{"formula": "otherwise H-passivated Si(001)-(2×1) surface", "case": "band of the antisymmetric Si-H stretch of SiH3 bonded to Ge (4 modes per cell) at the reacting site after the step Si2H6(g) → SiH3* + SiH3* (at neighbouring atoms of two dimers in one row (bare Ge and bare Ge)), 2.4 nm² cell", "xc": "rev-vdW-DF2", "remark": "not checked against measurements; the product may have lower forms", "IR band intensity per simulation cell (electric field along the surface normal) [km/mol]": 20}